DFT (r2SCAN) gives RhSnTb (space group P-62m) an E_f of -0.97 eV/atom.

r2SCAN+rVV10 gives Bi2Pb2Po5 (space group P-3m1) an E_f of -0.24 eV/atom.

r2SCAN+rVV10 predicts that In4PbTe7 (space group Pmn21) has an E_f of -0.41 eV/atom.

DFT (r2SCAN) predicts that InLa2Ni2 (space group Pbam) has an E_f of -0.45 eV/atom.

DFT (r2SCAN) gives KAgO (space group I4/mmm) an E_f of -0.89 eV/atom.

DFT (r2SCAN) gives AuSY2 (space group Cmcm) an E_f of -1.61 eV/atom.

r2SCAN+rVV10 gives O7Si2Y2 (space group P21/m) an E_f of -3.55 eV/atom.

r2SCAN+rVV10 gives Ir2ScSn2 (space group Pmmn) an E_f of -0.66 eV/atom.

r2SCAN+rVV10 predicts that NaInSnSe4 (space group I-4) has an E_f of -0.72 eV/atom.

DFT (r2SCAN) predicts that Ba11In6O3 (space group I4/mcm) has an E_f of -1.22 eV/atom.

PBE0 predicts that thortveitite-type Ge2In2O7 (space group C2/m) has an E_f of -1.71 eV/atom.

DFT-PBEsol predicts that Ti2CdC (space group P63/mmc) has an E_f of -0.60 eV/atom.

DFT (r2SCAN) predicts that C23SV36 (space group Pmm2) (spin-restricted) has an E_f of -0.60 eV/atom.

DFT (r2SCAN) predicts that TaMoB3 (space group Cmcm) has an E_f of -0.64 eV/atom.

r2SCAN+rVV10 predicts that Ag8Ge3Hg4NbS8Te8 (space group C2) has an E_f of -0.20 eV/atom.

r2SCAN+rVV10 predicts that Sc3AlO (space group Pm-3m) has an E_f of -1.59 eV/atom.

HSE06+D3 gives Li2ZnGeTe4 (space group I-4) an E_f of -0.58 eV/atom.

r2SCAN+rVV10 predicts that CdInLiSe3 (space group P21) has an E_f of -0.93 eV/atom.

r2SCAN+rVV10 predicts that GaCrTe3 (space group R-3) has an E_f of -0.33 eV/atom.

DFT (r2SCAN) predicts that Y2CuO4 (space group Cmce) has an E_f of -2.97 eV/atom.

r2SCANh gives Y7NiNb8O32 (space group P1) an E_f of -3.28 eV/atom.

DFT (r2SCAN) predicts that NbO4Ru (space group C2/m) (spin-restricted) has an E_f of -2.04 eV/atom.

r2SCAN+rVV10 predicts that Cd3ZnS4 (space group I-42m) has an E_f of -0.82 eV/atom.

r2SCAN+rVV10 gives BaCuLaS3 (space group Pnma) an E_f of -2.02 eV/atom.